formula & method & result \\
\hline
Pt/Rh(111) under −2% strain at 285 °C & VASP (RPBE) & d-band centre -2.51 eV; lowest exchange energy with the second layer 0.26 eV; CO adsorption energy -0.942 eV; M-CO stretch of atop CO 499 cm⁻¹ \\
Pd overlayer on Pt/Au(111) held at 150 °C & our DFT code (PBE) & d-band centre -1.68 eV; lowest exchange energy with the second layer -0.07 eV; M-CO stretch of atop CO 482 cm⁻¹; C-O stretch of atop CO 2054 cm⁻¹ \\
Pd$_{3}$Ir/Rh/Pt(111) surface & our DFT code (PBE) & d-band centre -2.17 eV \\
Pt overlayer on Re/Ru(0001) held at 200 °C & RPBE & d-band centre -2.95 eV; lowest exchange energy with the second layer 0.27 eV \\
Pd/Ir/Ru(0001) & RPBE & d-band centre -2.25 eV; lowest exchange energy with the second layer 1.06 eV; height of OH above the scaling line 0.06 eV \\
Rh$_{3}$Ru/Ru(0001) under +2% strain & our DFT code (PBE) & d-band centre -2.05 eV; lowest exchange energy with the second layer 0.46 eV; height of OH above the scaling line -0.02 eV; overpotential of oxygen reduction 1.53 V \\
Pt3In/Re/Pd(111) at +2% strain, 50 °C & our DFT code (PBE) & d-band centre -2.82 eV; lowest exchange energy with the second layer 0.44 eV; CO adsorption energy -1.18 eV; M-CO stretch of atop CO 443 cm⁻¹; C-O stretch of atop CO 2042 cm⁻¹ \\
Ag3Pd/Ag(111) at −1% strain, 30 °C & VASP (RPBE) & d-band centre -3.70 eV; lowest exchange energy with the second layer -0.27 eV; CO adsorption energy -0.908 eV; M-CO stretch of atop CO 406 cm⁻¹; CO coverage 0.25 ML \\
Ir$_{3}$Ag overlayer on Ir(111) & RPBE & d-band centre -1.97 eV; lowest exchange energy with the second layer 1.35 eV \\
Pd3Cu/Pd(111) at +2% strain & our DFT code (PBE) & d-band centre -1.70 eV; lowest exchange energy with the second layer -0.18 eV; height of OH above the scaling line -0.15 eV; overpotential of oxygen reduction 1.35 V \\
Rh(111) surface under +2% strain & RPBE & d-band centre -1.69 eV; lowest exchange energy with the second layer 0.00 eV; dissolution potential 0.75 V \\
Au3Pd/Os(0001), 0 °C & VASP (RPBE) & d-band centre -3.50 eV; lowest exchange energy with the second layer 1.57 eV; CO adsorption energy -0.612 eV; M-CO stretch of atop CO 377 cm⁻¹; CO coverage 0.028 ML \\